DFT results

Crystal, Symmetry, Case, Functional, Remark, "Segregation energy to the dislocation for charge state +1, sign chosen so that positive means attraction [eV]"
cubic silicon, "Fd3̄m, #227", "lanthanum interstitial at the 30° Shockley partial, Burgers vector 1/6⟨112⟩, line along ⟨110⟩, glide plane (111), core structure: glide set, with its core atoms paired along the line, one defect per 15.4 Å of line", dielectric-dependent r²SCAN hybrid on r²SCAN geometries, the same calculation in r2SCAN missed its lab check, 3.65